Calculated properties

Task: estimate the GGA-PBE result for Si-site Al (site 2 of 4) in MoSi$_{2}$C$_{3}$ in P3m1 (on 1 of 16 sublattice sites).
Answer: electronic density of states near the Fermi level (within about 0.4 eV) 0.285 states/eV per atom

Task: estimate the r2SCAN meta-GGA result for NiIr$_{3}$ in Pm-3m.
Answer: electronic density of states near the Fermi level (within about 0.4 eV) 0.975 states/eV per atom, spin polarisation in the vicinity of the Fermi level -10.09 % and maximum local spin moment 0.945 Bohr magnetons

Q: What does GGA-PBE give for Ti$_{3}$TaSi$_{8}$ in C222?
A: The electronic density of states near the Fermi level (within about 0.4 eV) is 0.285 states/eV per atom.

Q: What does DFT-LDA give for a neutral Al-on-C antisite (next to 3 Nb and 3 Ti) in Ti$_{3}$NbAl$_{2}$C$_{2}$ in P3m1 (periodic cell with 32 atoms)?
A: The electronic density of states near the Fermi level (within about 0.4 eV) is 0.411 states/eV per atom.

Q: What does PBE+D3(BJ) give for Sb substituting for Nb in NbWS2Se2 in P3m1 (1 in 4)?
A: The electronic density of states near the Fermi level (within about 0.4 eV) is 0.274 states/eV per atom.

Q: What does optB88-vdW give for I substituting for Se (site 1 of 3) in NbMoSSe3 in P3m1 (1 in 12)?
A: The electronic density of states near the Fermi level (within about 0.4 eV) is 0.465 states/eV per atom.

Task: estimate the GGA-PBE result for a neutral Zr-site vacancy in ordered Zr$_{0.75}$Ti$_{0.25}$N in Pm-3m (periodic cell with 32 atoms).
Answer: electronic density of states near the Fermi level (within about 0.4 eV) 0.385 states/eV per atom

Q: What does GGA-PBEsol give for a neutral Nb-site vacancy (site 1 of 2) in α-Nb$_{2}$C in Pnma (periodic cell with 24 atoms)?
A: The electronic density of states near the Fermi level (within about 0.4 eV) is 0.558 states/eV per atom.

Q: What does DFT-LDA give for a neutral Ge-on-Sn antisite in SnGe7 in Pmm2 (32-atom cell)?
A: The electronic density of states near the Fermi level (within about 0.4 eV) is 0.059 states/eV per atom.

Task: estimate the DFT-LDA result for a neutral Zr-site vacancy in B1 ZrC (periodic cell with 32 atoms).
Answer: electronic density of states near the Fermi level (within about 0.4 eV) 0.267 states/eV per atom

Q: What does GGA-PBE give for a neutral Ga vacancy in GaPb3 in P63/mmc (24-atom cell)?
A: The electronic density of states near the Fermi level (within about 0.4 eV) is 0.548 states/eV per atom.

Q: What does GGA-PBE give for Hf-site Zr in Hf$_{3}$NbN$_{4}$ in Pm-3m (Zr doping level: 16.7%)?
A: The electronic density of states near the Fermi level (within about 0.4 eV) is 0.389 states/eV per atom.

Q: What does GGA-PBEsol give for Co-site Pt (site 1 of 2) in TaWCo$_{6}$ in P-6m2 (Pt doping level: 8.33%)?
A: The electronic density of states near the Fermi level (within about 0.4 eV) is 0.844 states/eV per atom, the spin polarisation in the vicinity of the Fermi level is -8.47 %, the net μ$_{spin}$ per cell is 2.84 Bohr magnetons and the maximum local spin moment is 0.333 Bohr magnetons.

Task: estimate the GGA-PBEsol result for Mo-site Nb in ordered Mo$_{0.25}$W$_{0.75}$ in I4/mmm (12.5% Nb doping, +1% biaxial strain in the (001) plane).
Answer: electronic density of states near the Fermi level (within about 0.4 eV) 0.489 states/eV per atom

Task: estimate the GFN1-xTB (tight binding) result for a neutral C-on-Si antisite (next to 4 Ge) in Si$_{3}$CGe$_{2}$ in I-4m2 (periodic cell with 30 atoms).
Answer: electronic density of states near the Fermi level (within about 0.4 eV) 0.082 states/eV per atom

Task: estimate the r2SCAN+rVV10 result for InB$_{3}$P$_{2}$Sb$_{2}$ in Pm.
Answer: electronic density of states near the Fermi level (within about 0.4 eV) 0.261 states/eV per atom